With r2SCAN ΔSCF on HSE06 geometries, we obtain for an added Cl atom (bonded to 2 Ga at 2.55 to 2.62 Å and 1 In at 2.58 Å; 2.0 Å into the amorphous InGaZnO4 from the interface) at an O vacancy with added 2 Cl (charge 0; 0.4 Å into the amorphous InGaZnO4 from the interface) in a stack of amorphous Al2O3 on amorphous InGaZnO4 (remark: atoms' shifts narrowly missed their lab check; one small model of the interface; includes a wider rearrangement of the stack) a Cl 2p3/2 core-level binding energy referenced to the a-InGaZnO<sub>4</sub> VBM (calibrated against one experimental line) of 196.74 eV. With PBEsol ΔSCF on r2SCAN+rVV10 geometries, we obtain for a Cl atom (bonded to Si, and to Ru of the surface) of intact adsorbed SiMeCl3 on Ru(0001), with a quarter layer of O in hcp hollows (2×2) (coverage 0.99 per nm²) (remark: its lab check passed, but had no case like this; at best metastable, as a reacted form is lower) a Cl 2p3/2 binding energy (referenced to the Fermi level, calibrated to one measured line) of 199.92 eV. Calculations on a Cl atom (bonded to Si; one of 2 alike) of intact adsorbed SiH2Cl2 on β-Si<sub>3</sub>N<sub>4</sub>(10-10) surface with 4.5 NH<sub>2</sub> and 4.5 NH groups per nm² (coverage 0.76 per nm²) with PBEsol ΔSCF on r2SCAN+rVV10 geometries (remark: its lab check passed, but had no case like this) yield a Cl 2p3/2 BE (vs. E<sub>vac</sub> of the adsorbate-free surface, one-point calibration to experiment) of 202.22 eV. With PBEsol ΔSCF on r2SCAN+rVV10 geometries, we obtain for a Cl atom (in Cl4MoO; bonded to Mo, and to Ta of the surface; one of 3 alike) of reacted MoOCl4 (split into Cl4Mo (on N and Ta) and O (on Ta)) on clean (100) facet of the cubic polymorph of TaN (distorted structure) (coverage 0.65 per nm²) (remark: its lab check passed, but had no case like this; the thin slab distorts; the surface is metastable, as it has a lower form; the slab is probably too thin, so it may be 0.4 eV off; other products may be lower) a Cl 2p3/2 binding energy (referenced to the Fermi level, calibrated to one measured line) of 199.23 eV.